[r2SCAN+rVV10] SiMe3(OH) adsorbed on bare Rh(111), intact molecule, surface coverage 1.01 nm^-2: min. d(O–Rh), adsorbate O to surface Rh = 2.21 Å, largest change in silicon-oxygen bond length on adsorption = 0.041 Å, largest change in silicon-carbon bond length on adsorption = -0.015 Å